Calculated properties

- Os2Al3 (No. 139), 0.2 at.% excess Os: RPBE + dilute-defect thermodynamics (remark: the same calculation in r2SCAN missed its lab check on diffusion in compounds; a lower path may exist; uses lower magnetic states in which it wasn't relaxed) in-plane (⟂ c) effective diffusion activation energy at 300 °C, Os vacancy mechanism, including formation and migration terms 4.64 eV, effective activation energy for divacancy-mediated diffusion in the basal plane at 300 °C (formation + migration) 4.70 eV, Ea,eff(Os_i, basal, 300 °C), formation + migration 5.73 eV